Simulation summary

3C-SiC, gallium atom occupying a carbon lattice site (GaC), -1 charge state, excluding phonon scattering by free carriers
functional: PBEsol (partly with r2SCAN force constants) + T-matrix and Boltzmann transport
remark: the same calculation in r2SCAN missed its lab check on dopants that give free carriers; the defect's scattering is probably a little low; may not be converged in the phonon mesh
phonon thermal conductivity at 300 K and a defect density of 1 × 10¹⁷ cm⁻³: 479 W/m-K
lattice thermal conductivity (LTC) with 1 × 10^18 defects/cm^3 at T = 300 K: 452 W/m-K
lattice thermal conductivity at 300 K for a defect concentration of 1 × 10¹⁹ cm⁻³: 353 W/m-K
κL at 300 K with 1 × 10²⁰ defects/cm³: 188 W/m-K